First-principles data

| crystal | case | functional | remark | solution energy (from the free gas, negative if bound) [eV] | zero-point correction to the solution energy [eV] |
|---|---|---|---|---|---|
| a-Al2O3 | one H2O molecule, deepest energy well in a single cell, centered 2 Å from the closest atom of the undisturbed matrix, with a closest contact of 1.42 Å between H and O | r2SCAN+rVV10 | not checked against measurements; a learned potential made the glass; for the intact gas, which may also react with the glass | -0.94 | 0.12 |